Calculated properties

Q: What does DFT (r2SCAN) give for iron substituting for titanium in L12 Rh3Ti (on 1 of 8 sublattice sites)?
A: The average DOS within approximately ±0.4 eV of the Fermi level is 0.850 states/eV per atom, the spin polarisation near the Fermi level is 2.10 %, the net magnetic moment of the simulation cell (spin only) is 3.027 Bohr magnetons and the largest single-site spin moment (m_max) is 3.426 Bohr magnetons.

Task: estimate the DFT (PBEsol) result for Cs2GeSeTe (No. 11).
Answer: minimum interatomic distance 2.406 Å

Q: What does hybrid DFT (HSE06) give for Ti2V2N (P4/mmm)?
A: The calculated bandgap energy is 0.00 eV.

Q: What does r²SCAN+rVV10 give for the (10-10) surface of CoAuCuSn3 (P-3m1) (7.0 Å film)?
A: The average DOS within approximately ±0.2 eV of the Fermi level is 0.613 states/eV per atom.

Task: estimate the DFT (PBEsol) result for Sr2NaO6At (No. 225).
Answer: ρ 5.897 g/cm³, average nearest-neighbor distance ⟨d_NN⟩ 2.182 Å, lattice constant a 8.281 Å and average distance between Sr and its 12 nearest neighbours 2.930 Å

Q: What does DFT (r2SCAN) give for zinc substituting for platinum (next to 4 Co and 8 Pt) in Pt3Co (No. 47) (doped with 8.33% zinc)?
A: The lattice constant a is 2.721 Å, the unit-cell parameter b is 3.860 Å, the unit cell dimension c is 5.471 Å, the avg. dopant–NN distance (12 neighbors) is 2.724 Å and the change in average atomic volume is -0.580 %.

Task: estimate the SCAN0 result for Cs2KIrBr6 (Fm-3m).
Answer: calculated widest DOS gap near the Fermi level E_F 4.121 eV and calculated electronic gap between occupied and empty levels 4.121 eV

Q: What does vdW-DF-C09 give for orthorhombic KCNS(010) surface (16.4 Å thick) (remark: doubtful: it includes the strain energy of another functional's geometry)?
A: The surface energy σ is 0.37 J/m2.

Q: What does DFT (r2SCAN) give for Pt4VTa3 (No. 42)?
A: The ρ is 18.07 g/cm³, the average nearest-neighbor distance ⟨d_NN⟩ is 2.757 Å, the lattice constant a is 5.524 Å, the unit-cell parameter b is 9.213 Å, the unit cell dimension c is 9.925 Å and the average distance between V and its 12 nearest neighbours is 2.812 Å.

Q: What does DFT (r2SCAN) give for Al2Ga5N5P2 (No. 8)?
A: The calculated bandgap energy is 0.39 eV.

Task: estimate the DFT (r2SCAN) result for Ga substituting for Zn (site 3 of 3) in Zn3Mo2O9 (P21/m) (1 in 6).
Answer: net magnetic moment of the simulation cell (spin only) 1 Bohr magnetons and largest single-site spin moment (m_max) 0.442 Bohr magnetons

Task: estimate the v2-sregTM result for MgZn2-type Cd2Ca(10-10) surface (5.1 Å thick).
Answer: work function 3.13 eV